Simulation summary

At the r2SCAN meta-GGA level, LaNiRhSbP (P4/nmm) shows a per-atom electron population of the occupied Rh(4d) states of 8.4, an occupied Rh 4d band center relative to the Fermi level of -2.88 eV, a per-atom electron population of the occupied Sb(5s) states of 1.5, an occupied Sb 5s band center relative to the Fermi level of -10.50 eV, a per-atom electron population of the occupied Sb(5p) states of 3.3 and an occupied Sb 5p band center relative to the Fermi level of -4.04 eV.